Calculated properties

Ge1 Sn1 (P-6m2, no. 187)
functional: MS-B86bl
computed E_gap (HOMO-LUMO): 0.000 eV

Al4 As3 Ga1 P2 (I-4m2, no. 119), (100) surface plane, 5.9 Å film
functional: HISS
computed bandgap energy: 1.22 eV

Ni6AuAg3InSn (P3m1)
functional: PET-OMat-S (machine-learned potential)
C44: 28.89 GPa
highest zone-center phonon frequency of the computed cell: 280.3 cm^-1
mixing enthalpy with respect to P3m1 Ni6AuAg3In2 and P3m1 Ni6AuAg3Sn2: 0.642 meV/atom
ν (Hill average): 0.353
isotropic aggregate VP: 4.118 km s⁻¹
transverse sound velocity vt of the polycrystalline aggregate: 1.963 km s⁻¹

Ga3 N1 P1 Sb1 (Cm, no. 8)
functional: PBEsol
bulk modulus: 85 GPa